Simulation summary

ordered YPt<sub>2</sub>In<sub>0.5</sub>Al<sub>0.5</sub>, (10-10) film, approximately 8 Å thick by PBEsol → density of states within about 0.2 eV of the Fermi level 0.486 states/eV per atom
Mn<sub>3</sub>Al<sub>5</sub> [P4/mmm, #123] by SCAN+rVV10 → net magnetic moment 0.76 μB per atom
molybdenite (MoS<sub>2</sub>) [P6<sub>3</sub>/mmc, #194], substitutional Pd impurity at the Mo site (Pd<sub>Mo</sub>), substituted fraction x = 1/18 by r²SCAN+rVV10 → substitution energy 5.11 eV
MgLaYAl [F-43m, #216] by MACE-MPA-0 (machine-learned potential) → bulk modulus 50 GPa
V2WMoTe8 [P3m1], Ta substituting for Mo, 1 in 4 by PBEsol+DMFT → largest lasting moment of a d shell in the paramagnet 0.801 μB, largest instantaneous moment of a d shell 2.018 μB
Pt<sub>13</sub>Ag<sub>3</sub> [Amm2, #38], neutral Ag monovacancy (V<sub>Ag</sub>) (next to 2 Ag and 10 Pt), 32-atom cell, Pt-rich growth conditions by HSE06 (remark: doubtful: it includes the strain energy of another functional's geometry) → formation energy 0.94 eV
BaPtZn<sub>3</sub> [I4mm, #107], neutral Pt monovacancy (V<sub>Pt</sub>), supercell size: 25 atoms by HSE06 → density of states within about 0.4 eV of the Fermi level 0.452 states/eV per atom
Pd<sub>2</sub>InSb [P2<sub>1</sub>/c, #14] by N12 (remark: doubtful: it includes the strain energy of another functional's geometry) → formation energy -0.52 eV per atom
V<sub>2</sub>O<sub>3</sub>(100) surface [C2/m, #12], 19.9 Å thin film by r2SCAN → surface energy 1.37 J/m²
Y<sub>2</sub>Pt<sub>9</sub>Sb [P4/mmm, #123], substitutional Bi impurity at the Sb site (Bi<sub>Sb</sub>), substituted fraction x = 1/4 by HSE06 → density of states within about 0.4 eV of the Fermi level 0.370 states/eV per atom
Co2NiPd2Pt5Cu6 [P1] by HSE06 (remark: doubtful: it includes the strain energy of another functional's geometry) → energy of mixing from Co2Ni3Pt5Cu6 and Co2Pd3Pt5Cu6 in the P1 structure -0.674 meV/atom
ScAuAg, (100) film, about 9 Å thick, with Pd for the outermost Ag by mTASK → work function 3.10 eV